According to PBEsol, Zn2Mo3O8 [P63mc] has a ΔH_f of -1.88 eV/atom.

According to r2SCAN+D3, Pb3(B3O7)(NO3) [Pnma] has a theoretical E_g (direct) of 3.52 eV.

At the PBE0 level, monoclinic GaTe shows a theoretical E_g of 2.60 eV. In experiments on it, the band gap is 1.8 eV (0 K).

At the SCAN level, HgF2 [Fm-3m] shows a ΔH_f of -1.55 eV/atom. When HgF2 (Fm-3m) is measured, the formation enthalpy is -422.6 kJ/mol (fluorite (C1), 298.15 K).